DFT (r2SCAN) predicts that Al3PS3 [Pm, monoclinic] has an E_f of -1.1 eV/atom.

hybrid DFT (HSE06) gives CaSnSe2 [R-3m, rhombohedral] an E_f of -1.3 eV/atom.

DFT (r2SCAN) gives Ni2P3S [Pm, monoclinic] an E_f of -0.4 eV/atom.

optB86b-vdW predicts that SrHSeBr [C2/m, monoclinic] has an E_f of -1.3 eV/atom.

DFT (r2SCAN) predicts that Tl3NbO4 [Imm2, orthorhombic] has an E_f of -1.7 eV/atom.

DFT (r2SCAN) predicts that LiB6 (lithium hexaboride) [Cmmm, orthorhombic] has an E_f of -0.2 eV/atom.

DFT (r2SCAN) predicts that garnet-type Pr3Sc2Ga3O12 has an E_f of -3.2 eV/atom.

DFT (r2SCAN) predicts that MnPdCuSn [R-3m, rhombohedral] has an E_f of -0.3 eV/atom.

r2SCAN+rVV10 predicts that CsAt (caesium astatide) [Fm-3m, cubic] has an E_f of -1.6 eV/atom.

DFT (r2SCAN) predicts that LiLuCu2P2 [P-3m1] has an E_f of -0.9 eV/atom.

r2SCAN+rVV10 predicts that PdTh2Te6 [Pm] has an E_f of -1.0 eV/atom.

r2SCAN+rVV10 predicts that KPH2S4 [Fdd2, orthorhombic] has an E_f of -0.5 eV/atom.